According to r2SCAN+rVV10 with HSE06 band edges, I-42d CuInSe2(110) with an I-42d CuBS2(110) overlayer has a valence band offset (CuBS2 relative to CuInSe2) of -0.876 eV and a conduction band offset (CuBS2 relative to CuInSe2) of 1.12 eV.
At the r2SCAN+rVV10 level, Fm-3m Pt(111) on top of P212121 BaGeO3(001) shows a smallest cross-interface atomic separation of 2.14 Å and an interface dipole Δ of 2.61 eV.
At the r2SCAN+rVV10 with HSE06 band edges level, Fm-3m Pt(100) on P4/nmm ThOS(001) (remark: this method failed a lab check: a barrier's change between two metals on one substrate) shows an n-type barrier height of 0.0264 eV and a p-type barrier height of 1.82 eV.
At the r2SCAN+rVV10 with HSE06 band edges level, P63/mmc WSe2(0001) with a R-3m Bi2Te2Se(0001) overlayer shows a valence band offset (Bi2Te2Se relative to WSe2) of -0.302 eV and a conduction band offset (Bi2Te2Se relative to WSe2) of -1.42 eV.